## rubidium silver bismuth chloride Rb2AgBiCl6 (space group Fm-3m, cubic), in the unit cell of Cs2AgBiCl6
DFT (LDA) results
theoretical smallest direct gap: 2.598 eV

## In2Ga2P3As (space group R3m)
DFT (LDA) results
theoretical smallest direct gap: 0.246 eV